Calculated properties

Nb on Ta's site in amorphous Ta40W35Si25, mean over sites
functional: r2SCAN meta-GGA
remark: not checked against measurements; a learned potential made the glass; only 2 sites gave a value; sites were chosen for an easy hop of the host's atom
binding energy to a neighbouring Ta vacancy (positive if they attract): 0.06 eV
barrier to hop into a neighbouring Ta vacancy: 0.87 eV
activation energy of the vacancy hop relative to Ta's own (barrier difference less binding): -0.13 eV

zinc in place of an tantalum atom in amorphous Ta50N32O18, mean value over the sites sampled
functional: RPBE on r2SCAN geometries
remark: not checked against measurements; a learned potential made the glass; only 2 sites gave a value; sites were chosen for an easy hop of the host's atom
binding energy to a neighbouring Ta vacancy (positive if they attract): 0.01 eV
barrier to hop into a neighbouring Ta vacancy: 0.66 eV
activation energy of the vacancy hop relative to Ta's own (barrier difference less binding): -1.13 eV

Ga on Ta's site in amorphous Ta75Si25, mean over sites
functional: PBEsol on r2SCAN geometries
remark: not checked against measurements; a learned potential made the glass; only 2 sites gave a value; sites were chosen for an easy hop of the host's atom
binding energy to a neighbouring Ta vacancy (positive if they attract): -0.12 eV